Simulation summary

PBE0-D3(BJ)//ωB97X-D3(BJ) gives the insertion GaF3(g) + SiH2(g) → Ga(SiH2F)F2(g) a heat of reaction ΔH at 298 K of -322.4 kJ mol⁻¹.